Calculations on interstitial oxygen in low-density amorphous InGaZnO$_4$ (4.75 g/cm³) (charge 0, as a peroxide ion, with O bonded to In at 2.17 Å, In at 2.25 Å, and O bonded to Zn at 2.09 Å, In at 2.16 Å) with r²SCAN (remark: a learned potential made the glass) yield a O-O bond length of 1.479 Å, a highest harmonic wavenumber of the defect's atoms, with the host held of 883 cm-1 and a mean Bader charge of that O of -0.70 e.

Calculations on the reaction HF + GeF$_3$(OSiH$_3$) → SiH$_3$(OH) + GeF$_4$ in aqueous solution (undissociated species, c = 1 mol/L, pure H2O as implicit solvent only) with DLPNO-CCSD(T)/CBS//B3LYP-D4 plus ωB97M-V/SMD solvation (remark: checked against only a few measurements; the continuum hydrates HF too weakly) yield a Gibbs energy of reaction at 25 °C of 1.3 kJ/mol.

Calculations on the reaction OH* + OctSH → C8H17S* + H2O (OctSH = 1-octanethiol) on OH-terminated amorphous SiO$_2$ (4.1 OH nm⁻²) (lateral cell area 2.90 nm², under 10 Pa of gas) with transition-state theory on optB88-vdW//r2SCAN+rVV10 (remark: r2SCAN+rVV10 missed its lab check on sticking probabilities; one patch of a glass that a learned potential made; the slab has a lower form) yield a Arrhenius activation energy of the reaction from the adsorbed state (250 °C) of 1.65 eV, a log10 of the rate constant of the reaction from the adsorbed state in s⁻¹ (250 °C) of -4.8, a log10 of the reverse rate constant in s⁻¹ (250 °C) of -0.3 and a log10 of the reaction probability per collision (250 °C) of -11.6.

Calculations on Hf$_{0.5}$Zr$_{0.5}$O$_2$ + 6.25 at.% Sc (cation basis), orthorhombic Pbca, antipolar, with 1.56% of O sites empty to balance the dopant charge (film constrained in plane to the (111) net of the polar phase, biaxially strained by -1%, own lowest-energy orientation, alloy modeled by one Hf$_{15}$Zr$_{15}$Sc$_2$O$_{63}$ SQS) with PBEsol (remark: not checked against measurements) yield an energy relative to the polar Pca21 film of -13.2 meV per formula unit.

Calculations on a C atom (in C2H5Al; bonded to 3 H and C) of the adsorbed product of the step O-H* + O-AlEt2* → (O)2AlEt* + C2H6 (earlier: AlEt3 monomer binds at O-H and loses Et as C2H6) on surface-hydroxylated (0001) α-Al$_2$O$_3$ (areal density of bridging OH = 15.3 nm⁻²) (surface concentration Γ = 0.73 nm⁻²) with r2SCAN ΔSCF on r2SCAN+rVV10 geometries (remark: not checked against measurements; the product may have lower forms) yield a core-level C 1s binding-energy shift (relative to C bonded to 3 H and C in gaseous AlEt3) of -1.07 eV, an initial-state part of the C 1s shift (relative to C bonded to 3 H and C in gaseous AlEt3) of -0.41 eV and a final-state (screening) part of the C 1s shift (relative to C bonded to 3 H and C in gaseous AlEt3) of -0.66 eV.

With DD-PBE0 on HSE06 geometries, we obtain for V$_{N}$-Al$_{Si}$ in sinoite (Si$_2$N$_2$O) (spin-1/2 center with charge +1 and roughly C1 symmetry) (remark: this charge is never the stable one; not fully relaxed) a net spin on all the Al atoms of 0.02 electrons, a net spin on all the N atoms of 0.23 electrons, a net spin on all the O atoms of 0.09 electrons and a net spin on all the Si atoms of 0.66 electrons.

Calculations on the breakup of the free negative ion YCl$_2$Br⁻ into YClBr⁻ and Cl fragments with ωB97M-V//ωB97X-D3(BJ) (remark: not checked against measurements) yield a dissociation energy at 0 K of 5.21 eV.

With r2SCAN-D4//ωB97X-D3(BJ), we obtain for the gas-phase dissociative electron attachment e⁻ + PdCp(NH2) → Pd(NH2) + Cp⁻ (remark: not checked against measurements) a thermochemical threshold energy at 0 K of 0.74 eV.

With ωB97X-D3(BJ), we obtain for the product complex of the gas-phase protolysis Cu(dmap)2 + HCl → Cu(dmap)Cl + Hdmap (doublet; Hdmap: 1-dimethylamino-2-propanol, dmap: 1-dimethylamino-2-propoxide) a H-O distance (bond that the reaction forms) of 0.97 Å and a H-O Mayer bond order (bond that the reaction forms) of 0.92.

Calculations on Cu_3/TiC(100) (clean surface) (most favorable lying-down configuration) with r2SCAN+rVV10 yield a shortest Cu-Cu distance within the cluster of 2.35 Å, a shortest distance to a surface C atom of 1.89 Å, a net Bader charge on the cluster of 0.23 e, a net Hirshfeld spin moment on the cluster of 0.0 μB and an adhesion energy against the free cluster frozen in this shape (positive if bound) of 5.81 eV.

Calculations on R3m InGaZnO$_4$ with 11.1% of the Zn atoms replaced by W (1.4×10²¹ cm⁻³) (Ga and Zn on separate crystal planes, periodically arranged neutral dopants, cell fixed to the undoped r2SCAN one, site point group m, spin-orbit interaction omitted) with LAK on r2SCAN geometries (remark: the same calculation in HSE06 missed its lab check) yield a Fermi level above the valence band edge of 3.932 eV, a rise of the absorption edge of 1.954 eV, an optical effective mass of the electrons of 0.627 m_e and a unscreened plasma energy of 2.45 eV.

Calculations on the gas-phase protolysis Cu(acac)2 + HI → Cu(acac)I + Hacac (Hacac: acetylacetone (enol), acac: acetylacetonate) with PBE0-D3(BJ)//ωB97X-D3(BJ) (remark: the same calculation in ωB97M-V missed its lab check on transition metals' reaction enthalpies) yield a reaction enthalpy at 298 K of -19.9 kJ/mol.

With binary-encounter-Bethe (BEB) theory on Hartree-Fock orbitals with an ωB97M-V threshold, we obtain for gaseous NiS (name: nickel monosulfide) (remark: not checked against measurements; Hartree-Fock's electronic state may differ from DFT's) a total electron-impact ionization cross section at 70 eV of 6.54 Å², a total electron-impact ionization cross section at 100 eV of 6.25 Å², a total electron-impact ionization cross section at 200 eV of 5.02 Å², a total electron-impact ionization cross section at 500 eV of 3.11 Å² and a total electron-impact ionization cross section at 1000 eV of 1.96 Å².

Calculations on gaseous LaCp2⁻ (singlet, anion of: bis(cyclopentadienyl)lanthanum) with ωB97M-V//ωB97X-D3(BJ) (remark: a ground state's spin is unsure; spin-contaminated) yield an electronic energy of the triplet relative to the singlet of 0.10 eV.

Calculations on a Ga atom (bonded to 5 O at 1.83 to 2.01 Å) in non-crystalline In–Ga–Zn oxide with [In]:[Ga]:[Zn] = 4:2:3 (defect-free, melt-quenched sample 5) with r²SCAN (remark: such values missed their lab check; a learned potential made the glass) yield a quadrupole coupling C_Q of ⁷¹Ga of 9.2 MHz and a field-gradient asymmetry η of 0.83.

With r2SCAN + spin-orbit coupling, we obtain for TiOsSi (Ima2) (r2SCAN structure, axes c < a < b) a ballistic conductance per area (across the (001) plane) of 0.138 ×10¹⁵ S/m², a ballistic conductance per area (across the (100) plane) of 0.265 ×10¹⁵ S/m², a ballistic conductance per area (across the (010) plane) of 0.126 ×10¹⁵ S/m², a ballistic conductance per area (across the (110) plane) of 0.248 ×10¹⁵ S/m², a ballistic conductance per area (across the (101) plane) of 0.215 ×10¹⁵ S/m² and a ballistic conductance per area (across the (011) plane) of 0.143 ×10¹⁵ S/m².

With LC-ωPBE-D3(BJ)/SMD//B3LYP-D4, we obtain for the reaction CH$_3$C(O)OOH + Si(OH)(NH$_2$)(SiH$_3$)$_2$ → CH$_3$COOH + Si(OH)(NH$_2$)(SiH$_3$)(OSiH$_3$) in aqueous solution (undissociated species, c = 1 mol/L, pure H2O as implicit solvent only) (remark: checked against only a few measurements) a Gibbs energy of reaction at 25 °C of -531.9 kJ/mol.

Calculations on the Cu$_{i}$ defect in ZnTe (#216) with r2SCAN+rVV10 (remark: the guest may have taken a host atom's site) yield a Bader charge of the Cu atom (defect charge -1) of 0.19 e.

Calculations on the reaction AlH2F* → AlH2* + F* on Al-terminated RuAl(100) with harmonic transition-state theory on r2SCAN+rVV10//rev-vdW-DF2 (remark: the same calculation in rev-vdW-DF2 missed its lab check on barriers) yield a log10 of the forward rate constant in s⁻¹ (200 °C) of 1.9, a log10 of the forward rate constant in s⁻¹ (300 °C) of 3.8, a log10 of the forward rate constant in s⁻¹ (400 °C) of 5.2, a log10 of the backward rate constant in s⁻¹ (300 °C, per site at unit coverages) of 8.2 and a log10 of the reaction probability per collision from the gas (300 °C) of 0.0.

With HISS, we obtain for fluorine substituting for oxygen in amorphous indium gallium zinc oxide (In:Ga:Zn = 2:1:3) (where the host O atom was bonded to Zn at 2.16 Å and to In at 2.05, 2.28 and 2.29 Å) (remark: a learned potential made the glass; not checked against measurements; one site in one model; the ion has left its site, so it's more like an interstitial near a neutral vacancy) a transition level below conduction band (+1/-1) of -1.11 eV.

Calculations on the reaction O-Mg(C5H5)* + H2O → O-Mg(OH)* + CpH (co-reactant's ligand exchange; following O-H* + MgCp2 → O-Mg(C5H5)* + CpH; the grafted Mg is bonded to one O and two OH of the surface) on MgO(111) hydroxylated to 13.1 bridging OH per nm² (A = 0.91 nm² per surface cell) with transition-state theory on ωB97M-V//r2SCAN+rVV10 (remark: r2SCAN+rVV10 missed its lab check on barriers; a lower path may exist; the products lie above the transition state) yield a log10 of the rate constant of crossing the barrier in s⁻¹ (from the adsorbed state, 300 °C) of 4.4 and a log10 of the rate constant of crossing the barrier in s⁻¹ (from the adsorbed state, 400 °C) of 5.7.

With r²SCAN, we obtain for an O atom (bonded to 3 In; 2.92 Å from the defect) at interstitial H (charge +1; as a hydroxyl; nearest metals Ga at 2.4 Å, In at 2.6 Å, In at 2.6 Å, In at 2.9 Å and Ga at 3.2 Å) in amorphous In-Ga-Zn oxide (In:Ga:Zn = 4:1:1) (remark: not checked against measurements; a learned potential made the glass; without the cell's charged background, about 0.2 eV higher per unit of positive charge; with the core hole its sign may differ) an initial-state O 1s binding-energy shift (relative to its element's mean in the defect-free film) of -0.35 eV and an initial-state O 1s binding-energy shift (relative to the same atom without the defect) of 0.01 eV.

With r²SCAN, we obtain for nitrogen substituting for oxygen in amorphous indium gallium zinc oxide (In:Ga:Zn = 2:3:1) (charge +1, as N bonded to an O, with O bonded to Ga at 2.11 Å, Ga at 2.17 Å, In at 2.32 Å, and N bonded to Ga at 1.92 Å, Ga at 1.93 Å, Ga at 2.14 Å) (remark: a learned potential made the glass) a O-N bond length of 1.556 Å, a highest harmonic wavenumber of the defect's atoms, with the host held of 762 cm-1, a Bader charge of that O of -0.90 e and a Bader charge of that N of -1.01 e.

Calculations on an isolated Cl⁰–Y⁰ atom pair (b = 0 trajectory on the lowest electronic state found, as a function of relative translational energy) with scalar-relativistic r2SCAN (remark: not checked against measurements) yield a distance of closest approach (at 1 eV) of 1.767 Å, a distance of closest approach (at 3 eV) of 1.706 Å, a distance of closest approach (at 10 eV) of 1.563 Å, a distance of closest approach (at 30 eV) of 1.349 Å, a distance of closest approach (at 100 eV) of 1.055 Å and a distance of closest approach (at 300 eV) of 0.794 Å.

With HSE06, we obtain for H$_{i}$-H$_{i}$ in monoclinic HfO$_2$ (total magnetization (μB): 0 for q = 0, 1 for q = -1) (remark: one charge is never the lowest (negative U)) a mass-weighted displacement ΔQ between the charge states (0/-1) of 2.28 amu^½ Å and a largest displacement of an atom between the charge states (0/-1) of 0.93 Å.

With optB88-vdW//r2SCAN+rVV10, we obtain for the reaction MoO2Br2 → MoO2Br* + Br* at a full inhibitor layer of (dimethylamino)trimethylsilane (bound by SiMe3(NMe2) → SiC5H14N* + ½ H2; 2.0 per nm²) on clean Mo(110) surface (A = 1.54 nm² per cell) (remark: not checked against measurements; other bonds change too; the inhibitors move aside, over an unknown barrier) a reaction energy (from the separated reactants to the adsorbed products) of -4.49 eV.

With r²SCAN, we obtain for a Ga atom (neighbours O at 1.85, 1.86 and 1.88 Å; H at 1.59 Å; nearest metal Ga at 3.03 Å; 1.59 Å from the defect) at an O vacancy holding one H (charge -1; as H on metal; the missing O was bonded to 3 Ga; nearest metals Ga at 1.3 Å, Ga at 1.8 Å, Ga at 2.5 Å, Ga at 3.0 Å and Ga at 3.1 Å) in non-crystalline Ga$_2$O$_3$ (remark: not checked against measurements; a learned potential made the glass; metals trap two of the electrons, and in HSE06 such forms are almost never as stable as charge +1; without the cell's charged background, about 0.2 eV higher per unit of positive charge; with the core hole its sign may differ) an initial-state Ga 1s binding-energy shift (relative to its element's mean in the defect-free film) of 0.47 eV and an initial-state Ga 1s binding-energy shift (relative to the same atom without the defect) of 0.26 eV.

With r2SCAN+rVV10, we obtain for P21/c HfO$_2$ with 6.25% of the cations replaced by Y, charge-balanced by O vacancies at 1.56% site concentration (film constrained in plane to the (001) net of the polar phase, biaxially strained by +3%, own lowest-energy orientation, alloy modeled by one Hf$_{30}$Y$_2$O$_{63}$ SQS) a density of 9.648 g/cm³ and an effective polar phonon frequency of 333 cm-1.

Calculations on the gas-phase reaction MoO2Br2 + HOSiH2OSiH2OH → MoO2(OSiH2OSiH2OH)Br + HBr (second reactant: a molecular model of a pair of neighbouring silanols; surface modeled: silica) with ωB97X-D3(BJ) yield a Mo-Br distance (reacting bond in the first reactant) of 2.38 Å, a Mo-Br Mayer bond order (reacting bond in the first reactant) of 1.03, a Hirshfeld charge on the Mo in the first reactant of 0.83 e, a H-O distance (reacting bond in the second reactant) of 0.97 Å and a H-O Mayer bond order (reacting bond in the second reactant) of 0.93.

Calculations on a Zn atom (bonded to 4 O at 1.91 to 2.11 Å) in amorphous In-Ga-Zn oxide (In:Ga:Zn = 3:1:1) (defect-free, quenched sample 4) with LAK on r2SCAN geometries (remark: such values missed their lab check; a learned potential made the glass; the sign means little, as η is near 1) yield a quadrupole coupling C_Q of ⁶⁷Zn of 17.7 MHz.

Calculations on an isolated S⁰–Pd⁰ atom pair (lowest-energy state found, ratio of the interatomic potential to the unscreened nuclear repulsion) with scalar-relativistic r2SCAN (remark: not checked against measurements) yield a screening function (2 Å apart) of -0.000614.

With r²SCAN, we obtain for the Frank partial of interstitial type in GaSb (F-43m) (Burgers vector 1/3⟨111⟩, line along ⟨110⟩, fault plane (111), lowest core structure found, dipole array with cores 22 Å apart) (remark: not checked against measurements; the cell has little or no gap, so it may not be converged) a smallest bond angle (at the Ga core) of 80 degrees and a largest bond angle (at the Ga core) of 137 degrees.